* an O vacancy near the interface of orthorhombic HfO2(100) on amorphous Al2O3, 4.2 Å into the amorphous Al2O3 from interface 1, at a site bonded to 3 Al: HSE (remark: one site in one model; a metastable level; this method missed its lab check; includes rebonding) frozen-geometry +1 → 0 transition level above the valence-band top of orthorhombic HfO$_2$ 5.23 eV, energy gained by relaxing the defect in charge state 0 from the geometry of charge state +1 1.63 eV, frozen-geometry 0 → +1 transition level above the valence-band top of orthorhombic HfO$_2$ 1.42 eV, energy gained by relaxing the defect in charge state +1 from the geometry of charge state 0 2.18 eV, offset ΔQ of the potential energy minima in the configuration coordinate diagram, +1/0 6.9 amu^½ Å